First-principles data

Co2Fe8Si (space group C2/m) by PET-OMat-S (machine-learned potential) => compression modulus 161 GPa
Al3V4 (space group I4/mmm) by SevenNet-l3i5 (machine-learned potential) (remark: without LO-TO splitting) => maximum zone-center phonon frequency (no LO-TO splitting) 323 cm^-1
Li4N2Zn (space group C2/m) by vdW-DF-C09 => calculated bandgap energy 1.10 eV
Fr8HfTe8Zr (space group Amm2) by PET-MAD-S 1.6 (machine-learned potential) => GH 2.79 GPa, VRH-averaged elastic modulus E 7.67 GPa, highest Gamma-point phonon wavenumber of the calculated cell 234.8 cm^-1, mixing energy relative to Fr4HfTe4 and Fr4ZrTe4 in the I-42m structure 0.029 meV atom⁻¹, Poisson's ratio from the Hill-averaged bulk and shear moduli 0.372, polycrystalline P-wave velocity 1.604 km/s
GaRh3 (space group Pmmn) by GGA-PBEsol => compression modulus 247 GPa
Au4MgTi (space group P4/mmm) by PET-OMAD-S (machine-learned potential) => formation energy per atom -0.47 eV atom⁻¹
Co2MgNb, slab model of the (110) surface, thickness ~11 Å, Ga replacing the outermost Mg atoms by HSEsol (remark: doubtful) => workfunction 4.25 eV
KFeAgF6 (space group C2), (100) surface, 5.9 Å film by GGA-PBEsol => magnetic moment per atom 0.44 μB/atom